TiSi(101)/Si(001) interface with Sc substituted for Ti, 1.69 x 10^14 cm^-2
functional: r²SCAN
remark: an idealized interface; this method failed its lab check
electron barrier: 0.44 eV
hole barrier: 0.34 eV